Simulation summary

## zincblende AsGa
DFT (LDA) results
calculated energy band gap: 0.45 eV
observed: band gap = 1.43 eV (bulk)

## MgO2Sn, two-dimensional structure, in-plane strain: -2%, biaxial
DFT (PBE) results
effective mass of electrons: 0.77 m_e

## fcc Ir
DFT (PBEsol) results
N(E) within ~0.2 eV of E_F: 0.919 states/eV per atom
average v_F: 7.843 10⁵ m/s
G_Hill: 243.9 GPa
Young's modulus (Voigt–Reuss–Hill average): 605.3 GPa
elastic constant C11: 648.8 GPa
elastic constant C12: 259.9 GPa
observed: shear modulus = 209.6 GPa (polycrystal, 293 K), Young's modulus = 517 GPa, C11 = 580 GPa (fcc, 298 K), C12 = 242 GPa (fcc, 298 K)

## AlCo2Ru (Fm-3m, cubic)
PW91 results
N(E) within ~0.2 eV of E_F: 0.713 states/eV per atom
average v_F: 3.198 10⁵ m/s
near-E_F spin polarization: -18.85 %
maximum local spin moment: 1.497 μB

## AlN3Sc2 (C2/m, monoclinic)
PET-OMAD-S (machine-learned potential) results
G_Hill: 159.4 GPa
Young's modulus (Voigt–Reuss–Hill average): 382.0 GPa

## HfNbO8Zr2 (Pmm2, orthorhombic)
DFT (PBEsol) results
d_max from Hf to its first coordination shell: 2.060 Å

## AlAs4Ga2In (P-4m2, tetragonal), under uniaxial strain of -2.25% in the [110] direction, other dimensions fixed
DFT (PBEsol) results
strain energy: 4.070 meV per atom
uniaxial normal stress (compression negative): -2.326 GPa

## GeMgN4Si2 (I-4, tetragonal), under 4 GPa pressure
SevenNet-0 (machine-learned potential) results
remark: doubtful: it relaxed to a cell whose proportions differ from the given one's by over 8%
volume: 11.2 Å3/atom

## SeSnTe, two-dimensional structure
PW91 results
calculated energy band gap: 0.00 eV

## CO3Pb (Pnma, orthorhombic)
DFT (PBE) results
hole effective mass m_h* harmonically averaged over directions: 1.050 m_e

## AsCrFO4 (Pnma, orthorhombic)
DFT (r2SCAN) results
magnetic moment: 0.29 μB/atom

## AlGaIn2O6 (R3, rhombohedral)
WC results
calculated E_g (direct): 2.295 eV